Simulation summary

Mo-Rh-Pt compound Mo₄Rh₃Pt in Fmm2
functional: PBEsol
density of states within about 0.2 eV of the Fermi level: 0.625 states/eV per atom
shear modulus (Hill average): 167.1 GPa
Young's modulus (Hill average): 422.7 GPa
Poisson's ratio (Hill average): 0.265
longitudinal speed of sound in a polycrystal: 6.390 km/s
transverse speed of sound in a polycrystal: 3.613 km/s

PbZn3O4 in P-4m2
functional: r²SCAN
electron effective mass: 0.23 m_e

YAlCl6 in C2
functional: r²SCAN+D3(BJ)
electron effective mass: 1.28 m_e

Rb₂Li₂TeSe in Imma
functional: DD-r²SCANH+SOC
calculated smallest direct gap: 3.928 eV

tetragonal strontium hafnate, +1% biaxial strain in the (001) plane
functional: r²SCAN
static dielectric constant: 44
experiment: unstrained SrHfO3 (Pnma): static permittivity 31 (ceramic, at 1 MHz)

TiPd2Zn in I4/mmm
functional: PBEsol
formation energy: -0.6 eV/atom

BaPBiO₆ in P312
functional: PBEsol+U
remark: doubtful
hole mass (harmonic mean over directions): 4.543 m_e

Zr-Pt compound Zr₂Pt in Immm
functional: PBEsol
bulk modulus: 151 GPa

HfZrSiGeO8 in I-4m2
functional: r²SCAN
formation energy: -3.1 eV/atom

In₄N₃Sb in P3m1, on the lattice of In4N3As
functional: PBEsol
density of states within about 0.2 eV of the Fermi level: 0.259 states/eV per atom

strontium oxide SrO₃ in Aea2
functional: r²SCAN+D4
electron effective mass: 1.22 m_e

Y-Pt-Zn compound YPt₂Zn in I4/mmm
functional: PBEsol
bulk modulus: 149 GPa

Zr-Ru-Au-Zn compound ZrRuAuZn in Pmmm
functional: HISS
volume: 16 Å³/atom

Cd4SeTe3 in Pm, -1.5% biaxial strain in the (001) plane, other dimensions held
functional: TPSSh
calculated smallest direct gap: 1.300 eV

BaAu2O2 in I41/amd
functional: HSE06
formation energy: -1.1 eV/atom

La4CuZn in P4/mmm
functional: BEEF-vdW
formation energy: -0.2 eV/atom

vanadium molybdenum oxide V₂MoO₈ in Cmm2, +2% biaxial strain in the (001) plane, other dimensions held
functional: PBEsol
remark: doubtful
mean electronic relative permittivity: 6.568
long-wavelength refractive index (mean over directions): 2.563

NaLiTa2S4 in P-3m1
functional: PET-OMAD-S (machine-learned potential)
elastic constant C44: 44.39 GPa
Poisson's ratio (Hill average): 0.237
longitudinal speed of sound in a polycrystal: 4.772 km/s
transverse speed of sound in a polycrystal: 2.800 km/s
elastic Debye temperature: 364.3 K

Ca₄N₂ClI in P6̄m2, -3% uniaxial strain along [11-20]
functional: r²SCAN0
calculated band gap: 4.3 eV

Hf3ZrGe4Sb4 in I4mm
functional: HISS
density of states within about 0.4 eV of the Fermi level: 0.262 states/eV per atom

gold silver fluoride AuAgF₆ in P312
functional: PBEsol
elastic constant C33: 74.53 GPa
elastic constant C44: 24.42 GPa
Poisson's ratio (Hill average): 0.348
longitudinal speed of sound in a polycrystal: 3.111 km/s
transverse speed of sound in a polycrystal: 1.503 km/s
elastic Debye temperature: 205.8 K

black phosphorus in Cmce, +3% shear strain between [100] and [001]
functional: r²SCAN+D3(BJ)
density of states within about 0.2 eV of the Fermi level: 0.016 states/eV per atom
energy relative to the unstrained cell: 3.541 meV/atom
shear stress: 1.945 GPa

yttrium scandium carbide Y₂Sc₆C in Fm3̄m
functional: SevenNet-0 (machine-learned potential)
remark: without LO-TO splitting
highest zone-center phonon: 331 cm-1

Cu₂ZnSiS₂Te₂ in C2, +1.5% biaxial strain in the (001) plane
functional: SCAN+rVV10
volume: 22 Å³/atom